Computed values

Q: What does DFT (r2SCAN) give for the point defect Ni_Al in chalcopyrite copper aluminium diselenide in I-42d (1 in 10)?
A: The lattice constant a is 5.581 Å, the lattice constant c is 11.04 Å, the mean distance from the doped site to its 4 nearest neighbours is 2.358 Å and the change in volume per atom is -0.502 %.

Q: What does DFT-PBEsol give for Pt3S2Se2Te2(010) in C2/m (7.7 Å film)?
A: The work function is 4.8 eV.

Q: What does DFT-PBEsol give for a thin (10-10)-oriented layer of CoAuSn4 (about 8 Å thick ({211} on the underlying cubic axes))?
A: The work function is 4.4 eV.

Task: estimate the DFT-PBEsol result for NiAu2 in C2/m (remark: without LO-TO splitting).
Answer: highest zone-center phonon 231 cm⁻¹

Q: What does hybrid DFT (HSE06) give for Pd2SnP in Pnma?
A: The density of states within about 0.4 eV of the Fermi level is 0.220 states/eV per atom.

Task: estimate the r²SCAN-L result for the point defect W_Zr in Zr2Ir6B in P4/mmm (1 in 8) (remark: doubtful: it includes the strain energy of another functional's geometry).
Answer: substitution energy 3.0 eV

Task: estimate the mBEEF result for the point defect Pb_Ge (site 1 of 5) in Sn5Ge5Si2 in P3m1 (1 in 15) (remark: doubtful: it includes the strain energy of another functional's geometry).
Answer: substitution energy 0.4 eV

Q: What does DFT (r2SCAN) give for a thin (110)-oriented layer of NbPdZn2 (about 8 Å thick (on the ordered crystal's own axes), with W for the outermost Nb)?
A: The calculated band gap is 0.0 eV.

Q: What does MS1 give for a neutral Pd-on-Ta antisite in Ta2PdC in R-3m (28-atom cell)?
A: The density of states within about 0.4 eV of the Fermi level is 0.508 states/eV per atom.

Task: estimate the DFT (r2SCAN) result for CdZnPb2As4 in I-4.
Answer: volume 28 Å³ per atom

Q: What does DFT (r2SCAN) give for HfGeN2O in Cc?
A: The lattice constant a is 10.18 Å, the lattice constant b is 6.181 Å, the lattice constant c is 5.404 Å, the density is 5.763 g/cm³, the mean distance to the nearest neighbour is 1.824 Å and the β of the conventional cell is 90.51 °.

Q: What does DFT (r2SCAN) give for La4Sc(110) in I4/mmm (5.1 Å film)?
A: The mean distance to the nearest neighbour is 3.376 Å, the distance between the film's outermost nuclei is 2.616 Å and the shortest distance between two atoms is 3.190 Å.

Q: What does DD-r²SCANH give for the neutral point defect V_P (site 1 of 2) in RbK3Au2P2 in Pm (32-atom cell)?
A: The calculated widest gap near the Fermi level is 0.948 eV, the net spin moment of the cell is 1 μB and the largest spin moment on one atom is 0.026 μB.

Q: What does HISS give for RbAg3Te2 in C2/m?
A: The shear modulus (Hill average) is 5.93 GPa, the Young's modulus (Hill average) is 14.81 GPa, the Poisson's ratio (Hill average) is 0.248, the longitudinal speed of sound in a polycrystal is 1.911 km/s, the transverse speed of sound in a polycrystal is 1.106 km/s and the elastic Debye temperature is 108.8 K.

Task: estimate the HSE03 result for the point defect P_O in Ba2TiSnO6 in Fm-3m (1 in 24).
Answer: net spin moment of the cell 1 μB and largest spin moment on one atom 0.465 μB

Task: estimate the DFT (r2SCAN) result for lithium chloride (LiCl) in P4_2/mnm.
Answer: calculated smallest direct gap 6.612 eV
Measurements on LiCl (Fm-3m) find a band gap of 9.5 eV (approximate, exciton absorption not clearly separated, optical absorption).